1. rhombohedral ScZr2NbZn8 (R3m): r²SCAN DOS at the Fermi level 0.44 per eV per atom
2. tetragonal Ta4BP (P4/mcc): r²SCAN DOS at the Fermi level 0.34 per eV per atom